{"formula": "A15 Mo₃Ga", "sg": "Pm-3n", "case": "zinc substituting for gallium, substitution level 1/8", "xc": "DFT-PBEsol", "energy of substitution [eV]": 0.74}
{"formula": "ZrCl3", "sg": "P63/mcm", "case": "W substituting for Zr, 1 in 6", "xc": "DFT-PBE", "remark": "doubtful: it includes the strain energy of another functional's geometry", "energy of substitution [eV]": 4.86}
{"formula": "MoSiAs", "sg": "P4/nmm", "case": "aluminum substituting for silicon, substitution level 1/8", "xc": "PET-OMAD-S (machine-learned potential)", "energy of substitution [eV]": -0.04}
{"formula": "Mg₂Cd₂STe₃", "sg": "Pmm2", "case": "indium substituting for cadmium (next to 4 Te), substitution level 1/8", "xc": "DFT (LDA)", "remark": "doubtful: it includes the strain energy of another functional's geometry", "energy of substitution [eV]": 0.62}
{"formula": "CdZn₃Se₄", "sg": "P-43m", "case": "antimony substituting for cadmium, substitution level 1/4", "xc": "RPBE", "remark": "doubtful: it includes the strain energy of another functional's geometry", "energy of substitution [eV]": 2.81}
{"formula": "TiW₂CN₂", "sg": "P-6m2", "case": "molybdenum substituting for tungsten, substitution level 1/8", "xc": "rev-vdW-DF2", "remark": "doubtful: it includes the strain energy of another functional's geometry", "energy of substitution [eV]": -0.07}
{"formula": "YScIn₂N₄", "sg": "R-3m", "case": "hafnium substituting for scandium, substitution level 1/4", "xc": "PET-OMat-S (machine-learned potential)", "energy of substitution [eV]": 0.23}
{"formula": "MgCdPI", "sg": "P3m1", "case": "arsenic substituting for phosphorus, -1% biaxial strain in the (0001) plane (indexed on the ordered cell), 1 in 9", "xc": "DFT-PBE", "energy of substitution [eV]": 0.10}